{"formula": "Al2O3", "case": "recoiling Al atom, corundum structure, bonded to 6 O, 190-atom cell at 0 K, kicked along [1 -0.12 -0.88 -0.05], 38° from pointing at a bonded neighbour, on a line that passes 0.8 Å from the Al atom 2.7 Å ahead, one trajectory after a recoil of 81 eV", "xc": "r²SCAN molecular dynamics", "PKA displacement at t = 3.28 fs [Å]": 0.78, "PKA displacement at t = 4.72 fs [Å]": 1.09, "PKA displacement at t = 7.32 fs [Å]": 1.60, "PKA displacement at t = 10.95 fs [Å]": 2.17, "PKA displacement at t = 16.36 fs [Å]": 2.55, "PKA displacement at t = 24.12 fs [Å]": 2.71}
{"formula": "SiGe", "sg": "F-43m, cubic", "case": "Si PKA, primary knock-on atom with 4 bonds to Ge, initial kinetic energy 11.9 eV, directed along [0.27 -0.77 1], 48° from head-on with a bonded neighbor, aimed 1.0 Å wide of the Si atom 3.8 Å ahead, one 144-atom simulation at 0 K", "xc": "r²SCAN molecular dynamics", "PKA displacement at t = 37.53 fs [Å]": 2.59, "PKA displacement at t = 55.14 fs [Å]": 3.29, "PKA displacement at t = 83.97 fs [Å]": 3.98, "PKA displacement at t = 123.71 fs [Å]": 4.73, "PKA displacement at t = 188.3 fs [Å]": 4.97, "PKA displacement at t = 277.73 fs [Å]": 4.83}
{"formula": "GaAs", "sg": "F-43m, cubic", "case": "As PKA, PKA bonded to 4 Ga, 144-atom supercell, T = 0 K, recoil about 3° off [111] and 68° from the direction to a bonded neighbor, impact parameter 2.1 Å with the Ga atom 4.2 Å ahead, single trajectory at a PKA energy of 11.9 eV", "xc": "r²SCAN molecular dynamics", "PKA displacement at t = 7.1 fs [Å]": 0.39, "PKA displacement at t = 9.18 fs [Å]": 0.50, "PKA displacement at t = 13.44 fs [Å]": 0.72, "PKA displacement at t = 17.84 fs [Å]": 0.95, "PKA displacement at t = 27.03 fs [Å]": 1.39, "PKA displacement at t = 39.6 fs [Å]": 1.95}